LAK on r2SCAN geometries predicts that a Zn atom (neighbours O at 1.97, 2.01, 2.04 and 2.09 Å; H at 1.81 Å; nearest metal Ga at 2.97 Å; 1.81 Å from the defect) at interstitial H (charge -1; as H on metal; nearest metals Zn at 1.8 Å, Zn at 2.0 Å, Ga at 2.0 Å, Ga at 2.8 Å and Zn at 3.1 Å) in amorphous InGaZnO$_4$ quenched at 3 K/ps (remark: such values missed their lab check; a learned potential made the glass; usually not the lowest form at this charge; the sign means little, as η is near 1) has an electric quadrupole interaction constant C_Q(⁶⁷Zn) of 7.1 MHz and an asymmetry η$_Q$ of the quadrupole coupling tensor of 0.97.